Calculations on trigonal C5 Si4 W1 (space group No. 156) with r²SCAN yield a D(E) averaged from about 0.2 eV below to about 0.2 eV above E_F of 0.159 states/eV per atom.
With PET-OMat-S (machine-learned potential), we obtain for tetragonal Fe5 Mn1 Ni2 (space group No. 131) a bulk modulus B of 139 GPa.
With PET-OMAD-S+D3(BJ) (machine-learned potential), we obtain for triclinic C16H10ZnN4O2 (space group No. 2) (at a pressure of 1 GPa) (remark: without LO-TO splitting) a top zone-centre optical mode of 3116 cm⁻¹.
With HISS+SOC, we obtain for orthorhombic Li2 Pt3 Ti1 (space group No. 65) a D(E) averaged from about 0.2 eV below to about 0.2 eV above E_F of 0.224 states/eV per atom.
With TM, we obtain for monoclinic ordered Pb2CdSe1.5Te1.5 (space group No. 8) (at a pressure of 3 GPa) a theoretical band-gap energy of 0.40 eV.
Calculations on tetragonal Li1 Pd1 Pt4 Sb1 (space group No. 123) with PET-MAD-S 1.6 (machine-learned potential) yield an elastic tensor component C44 of 65.05 GPa, a Poisson's ratio from the Hill-averaged bulk and shear moduli of 0.319, a longitudinal wave velocity of the polycrystalline aggregate of 4.049 km/s, a transverse sound velocity v_t of the polycrystalline aggregate of 2.089 km/s and an elastic-constant Debye temperature T_D of 273.7 K.
Calculations on tetragonal Hf1 N1 Ti1 (space group No. 129) (at the lattice parameters of HfCrN) with PBEsol yield a D(E) averaged from about 0.2 eV below to about 0.2 eV above E_F of 0.723 states/eV per atom, an elastic tensor component C11 of 478.8 GPa, an elastic tensor component C12 of 344.9 GPa, an elastic tensor component C13 of 171.1 GPa and an elastic tensor component C44 of 140.9 GPa.
With PET-MAD-S 1.6 (machine-learned potential), we obtain for rhombohedral Al3 As5 In4 P2 (space group No. 160) a formation enthalpy of -0.46 eV per atom.